Calculated properties

When gaseous Cr(CO)4(PF3)⁺ (doublet, cation of: tetracarbonyl(trifluorophosphine)chromium) is calculated with ωB97X-D3(BJ) (remark: a ground state's spin is unsure), the ZPE correction is 1.188 eV.